Simulation summary

| Formula | System | Functional | Remark | Result |
|---|---|---|---|---|
| bare Ir(111) | O atom (in C10H9Co2O4; bonded to C; O-C 1.14 Å; one of 2 alike) of reacted dicobalt hexacarbonyl tert-butylacetylene (split into C10H9Co2O4 (on Ir), 2 × CO (on Ir) and H (on Ir)), coverage 0.63 per nm² | r2SCAN ΔSCF on r2SCAN+rVV10 geometries | not checked against measurements; other products may be lower | initial-state part of the O 1s shift (relative to O bonded to C in gaseous CCTBA, after adding the adsorbate-free surface's work function) 0.38 eV |
| C-type (bixbyite) In2O3(111) without adsorbates | surface O atom (bonded to O and 2 In; 1.2 Å below the adsorbate-free surface's top heavy atom) beside reacted F2 (split into 2 × F (on In)), 0.56 nm⁻² coverage | r2SCAN ΔSCF on r2SCAN+rVV10 geometries | its lab check passed, but had no case like this; other products may be lower | initial-state part of BE(O 1s) − BE(substrate O 1s) 2.06 eV |